Task: estimate the HSE06 on r2SCAN+rVV10 geometries result for an O vacancy at the 180° domain boundary on the (010) plane in polar Pca2₁ Hf0.5Zr0.5O2 (with the tetragonal pattern kept and the polar layers in register, cations ordered in planes that alternate along c, charge 0, defect at (0.25, 0.25, 0.25) of the non-polar parent's cell, 4-fold O site, one defect per 53 Å² of wall, wall moving with oxygen staying in its cation tetrahedron) (remark: not checked against measurements).
Answer: activation energy for the domain wall to step through the defect (easier direction) 0.099 eV, Eb (wall step through the defect, harder direction) 0.197 eV, ΔE_barrier for the DW to pass the defect, overall, easier direction 0.213 eV, overall energy barrier for the domain wall to pass the defect, harder direction 0.235 eV and pristine-wall migration barrier for the same area of wall 0.145 eV

Q: What does r2SCAN give for an In atom (bonded to 6 O; 3.94 Å from the defect) at interstitial H (charge -1; as H on metal; nearest metals Ga at 1.6 Å, Zn at 1.8 Å, Zn at 2.9 Å, Ga at 3.1 Å and Zn at 3.5 Å) in amorphous-phase InGaZnO4 (remark: not checked against measurements; a learned potential made the glass; usually not the lowest form at this charge; includes a lasting rearrangement of the glass; without the cell's charged background, about 0.2 eV higher per unit of positive charge; with the core hole its sign may differ)?
A: The initial-state ΔBE(In 1s) vs. the In mean in the defect-free film is -0.02 eV and the ΔEB(In 1s, initial state) with respect to the same site in the defect-free cell is 0.00 eV.

Q: What does r2SCAN with half a core hole give for an O atom (neighbours Zn at 1.92 Å (which has 5 O), In at 2.07 Å (5 O), In at 2.10 Å (6 O)) in amorphous InGaZnO_x (In/Ga/Zn molar ratio 3/1/2) (defect-free, quenched sample 1, 1 eV broadening, energy scale calibrated to ZnO's measured peak) (remark: not checked against measurements; a learned potential made the glass)?
A: The O K-edge XAS peak cross-section (1st of 3 peaks) is 0.75 Mb, the oxygen K-edge photoabsorption cross section at peak 2 of 3 is 0.98 Mb and the oxygen K-edge X-ray absorption cross section at peak 3 of 3 is 0.55 Mb.

Q: What does CCSD(T)//PBE0-D3(BJ) give for the gas-phase reaction GeCl2(thf) → GeCl2 + THF (thf: tetrahydrofuran) (remark: not checked against measurements)?
A: The bond strength as the dissociation enthalpy at T = 298 K is 77.0 kJ mol⁻¹.

Task: estimate the PBEsol on r2SCAN geometries result for slip by 1/2[1-10] on (111) in Si [Fd-3m] (in the shuffle set, under 2% tensile biaxial strain in the plane) (remark: not checked against measurements).
Answer: unstable stacking fault energy γ_usf with in-plane relaxation also allowed 1478 mJ/m²

Q: What does PBEsol give for the step along [1-11] on the (110) surface of Mo [Im-3m] (unreconstructed, one layer high, from the vicinal (3 2 -1) surface with terraces 6.4 Å wide) (remark: such dipoles came out smaller than the few measured ones)?
A: The step dipole moment per repeat unit (positive when it reduces the work function) is 0.180 D.

Q: What does r2SCAN+rVV10 give for a C atom (bonded to N and 3 C; C-N 1.46 Å, C-C 1.54 to 1.55 Å) of intact adsorbed W(NtBu)2(NMe2)2 on bare α-Al2O3(0001) (coverage 0.73 per nm²)?
A: The vertical distance above the highest heavy atom of the adsorbate-free surface is 5.2 angstrom.

Q: What does PBE0-D3(BJ)//ωB97X-D3(BJ) give for the gas-phase dissociative electron attachment e⁻ + Ti(tBu)Cl3 → Ti(tBu)Cl2 + Cl⁻ (remark: not checked against measurements)?
A: The thermochemical threshold at 0 K is 0.72 eV.

Q: What does r2SCAN+rVV10 give for an m-HfO2 (110) slab in vacuum (P21/c, 8 cation layers) (with 3 HCl taken up on each face per 38 Å² cell) (remark: not checked against measurements; some molecules are loosely bound and turn easily; sensitive to the arrangement of H)?
A: The layer-averaged bond length for cation layer 7 (layer 1 at the face with the higher vacuum level) is 2.149 angstrom and the layer-averaged bond length for cation layer 8 (layer 1 at the face with the higher vacuum level) is 2.197 angstrom.

Q: What does HSE06 on r2SCAN+rVV10 geometries give for the 180° domain wall on (100) in tetragonal Pb0.667Sr0.333TiO3 (one random arrangement of 180 sites) (remark: not checked against measurements; its three steps pass no Sr; may not be converged with the cell's length)?
A: The mean areal energy barrier for flat-wall motion over one step is 36 mJ/m².

Task: estimate the transition-state theory on HSE06-D3(BJ)//r2SCAN+rVV10 result for the reaction PH2* → PH* + H* (decomposition of an adsorbed fragment; the group's H moves to a surface Si atom that is two bonds from its site) at two neighbouring atoms of a step's edge (Si-PH2 and bare Si) on H-covered 4H-SiC(000-1) with bilayer steps, apart from the reacting sites (2.62 nm² cell) (remark: r2SCAN+rVV10 missed its lab check on barriers).
Answer: common logarithm of the reaction rate constant over the barrier (s⁻¹) at T = 1100 °C 11.6, common logarithm of the reaction rate constant over the barrier (s⁻¹) at T = 1350 °C 11.8 and common logarithm of the reaction rate constant over the barrier (s⁻¹) at T = 1600 °C 12.0

Q: What does HSE06 on r2SCAN geometries give for an O atom (bonded to 1 Ga and 3 Zn; 3.96 Å from the defect) at an O vacancy (charge 0; the missing O was bonded to 1 In, 1 Ga and 1 Zn; nearest metals Ga at 1.7 Å, In at 1.8 Å, Zn at 2.5 Å, Zn at 3.3 Å and Zn at 3.5 Å) in amorphous InGaZnO_x (In/Ga/Zn molar ratio 1/3/6) (remark: such values missed their lab check; a learned potential made the glass)?
A: The ¹⁷O quadrupole coupling C_Q (eQV_zz/h) is -1.18 MHz.

Q: What does LDA on rescaled PBEsol geometries give for the (2 -1 1) face of NiAl intermetallic [Pm-3m] (unreconstructed, vicinal to Al-ended (100), third lowest-energy edge termination in PBEsol at midway chemical potentials, whose least coordinated atom is Al with 4 neighbours, with 1 more Al atom per period than the crystal and its terraces would have) (remark: not checked against measurements)?
A: The work function is 4.55 eV.

Task: estimate the r2SCAN+rVV10 result for AlMe3 adsorbed on fluorinated wurtzite ZnO(0001), with 5.6 bridging F per nm² (coverage 0.92 per nm², intact) (remark: not checked against measurements; the slab has an unscreened polarization field; at best metastable, as a reacted form is lower in r2SCAN+rVV10; a bond of the surface opens).
Answer: adsorption energy referenced to ½ (AlMe3)2 -1.47 eV

Q: What does r2SCAN give for an In atom (bonded to 5 O; 3.97 Å from the defect) at an O vacancy (charge +2; the missing O was bonded to 1 Ga and 2 Zn; nearest metals Zn at 2.4 Å, Ga at 2.5 Å, Zn at 2.7 Å, Zn at 3.0 Å and Zn at 3.4 Å) in amorphous In-Ga-Zn oxide (In:Ga:Zn = 5:1:3) (remark: such values missed their lab check, which had only other elements; a learned potential made the glass; includes a lasting rearrangement of the glass)?
A: The ¹¹⁵In nuclear quadrupole coupling constant (C_Q) is 162 MHz and the asymmetry parameter η of the electric field gradient tensor is 0.31.

Q: What does r2SCAN+rVV10 give for a C atom (in C2H5Al; bonded to 2 H and Al) of the adsorbed product of the step O-AlMe2* + H → O-AlMe(CH2)* + H2 (earlier: AlMe3 monomer binds at O-H and loses Me as CH4) on α-cristobalite SiO2(101) with 4.9 single silanols per nm² (coverage 0.61 per nm²) (remark: the product may have lower forms)?
A: The r(C-H) is 1.09 angstrom, the r(C-Al) is 1.95 angstrom and the vertical distance above the highest heavy atom of the adsorbate-free surface is 1.8 angstrom.

Q: What does rev-vdW-DF2 give for *SiH3CH3 → *CH3 + *SiH3 on the Si-terminated (111) facet of CoSi2 (remark: not checked against measurements)?
A: The energy of reaction with all species adsorbed separately is -0.74 eV.

Task: estimate the HSE06 result for the (N_S)_2 complex on adjacent sites across the thickness of a free-standing 2H-MoS2 single layer (remark: a lower bound, as the guest's own compounds aren't counted; not checked against measurements).
Answer: formation energy of the neutral defect under Mo-rich conditions, with μ_N referenced to N2 gas 0.94 eV and formation energy of the neutral defect under S-rich conditions, with μ_N referenced to N2 gas 3.87 eV

Q: What does harmonic transition-state theory on optB88-vdW//rev-vdW-DF2 give for the reaction TaCl5* + AlCl2* → TaCl4* + AlCl3* on Al-terminated Al3Ta(110) (remark: the same calculation in rev-vdW-DF2 missed its lab check on barriers)?
A: The log10(kf/s⁻¹) at 200 °C, per site at unit coverages is 11.3, the log10(kf/s⁻¹) at 300 °C, per site at unit coverages is 11.4 and the log10(kf/s⁻¹) at 400 °C, per site at unit coverages is 11.5.

Q: What does PBEsol ΔSCF on r2SCAN+rVV10 geometries give for a surface Ru atom (bonded to H, O and 9 Ru; 1.1 Å below the adsorbate-free surface's top heavy atom; one of 3 alike) beside reacted SiHMe3 (split into C3H9Si (on O) and H (on Ru)) on Ru(0001), with a quarter layer of O in hcp hollows (2×2) (coverage 0.99 per nm²) (remark: its lab check passed, but had no case like this; other products may be lower)?
A: The binding energy Eb of the ruthenium 3d5/2 level with respect to the Fermi energy after calibration to one experimental line is 280.05 eV and the ΔEB(Ru 3d5/2) relative to the substrate line is 0.06 eV.

Task: estimate the r2SCAN+rVV10//rev-vdW-DF2 result for the reaction CH2N* → CH2* + N* on Si-terminated TiSi(210) (axes b < c < a) (remark: the same calculation in rev-vdW-DF2 missed its lab check).
Answer: ETS − EIS, with the adsorbed reactant as initial state 1.68 eV

Q: What does HSE06 on r2SCAN geometries give for a Ga atom (bonded to 4 O; 2.53 Å from the defect) at interstitial H (charge -1; as a hydroxyl; nearest metals Ga at 2.5 Å, Ga at 2.6 Å, Ga at 2.6 Å, In at 2.7 Å and Ga at 3.4 Å) in amorphous In-Ga-Zn oxide (In:Ga:Zn = 1:2:1) (remark: such values missed their lab check; a learned potential made the glass; metals trap two of the electrons, and in HSE06 such forms are almost never as stable as charge +1; includes a lasting rearrangement of the glass)?
A: The C_Q(⁷¹Ga) is -16.8 MHz.

Q: What does PBE0-D3(BJ) give for the gas-phase reaction Ru(CO)3(tBu-dad) → Ru(CO)3 + tBu-dad (tBu-dad: 1,4-di-tert-butyl-1,4-diazabutadiene)?
A: The Ru-N bond length to the leaving ligand in the reactant is 2.073 angstrom, the cumulative Wiberg-Mayer bond order of the leaving ligand to the remaining fragment is 1.09, the Bader fragment charge of the leaving ligand before dissociation is -0.35 e and the electronic dissociation energy to unrelaxed fragments is 447 kJ mol⁻¹.

Q: What does r2SCAN+rVV10 give for the reaction [C4H9S]* + TiCl4 → Cl* + [C4H9S]TiCl3 at a full inhibitor layer of butanethiol (bound by BuSH → C4H9S* + ½ H2; 5.6 per nm²), less one molecule per cell, on clean TiN (100) facet (1.78 nm² cell) (remark: not checked against measurements; the reference layer relaxed to a lower form)?
A: The energy of the separated products relative to the separated reactants is 0.49 eV.